| Crystal | Case | Functional | Remark | Result |
|---|---|---|---|---|
| monoclinic (P21/c) HfO2 with Lu on 6.25% of the cation sites and compensating vacancies on 1.56% of the O sites | clamped to the polar phase's (001) plane at -2% biaxial strain, in its own lowest orientation, one quasi-random Hf30Lu2O63 cell | r2SCAN meta-GGA | not checked against measurements | εr^S (static, mean) 16.5; static εzz at fixed strain, z along the film normal, the long axis along z and the twofold axis normal to z 14.6; ⟨ε∞⟩ 4.53; smallest principal value of εr^S (static) 14.1; middle principal static relative permittivity at fixed strain 17.5; highest principal static k value at fixed strain 18.1 |
| polar orthorhombic (Pca21) ZrO2 with Sr on 3.12% of the cation sites, compensating vacancies on 1.56% of the O sites and uncompensated vacancies on 1.56% of the O sites | stress-free, one quasi-random Zr31SrO62 cell | r2SCAN+rVV10 | not checked against measurements | εr^S (static, mean) 25.5; ⟨ε∞⟩ 5.18; εa at fixed strain (static, long axis) 21.7; constant-strain static dielectric constant, b-axis component 26.5; ε33^S (static, polar axis c) 28.4 |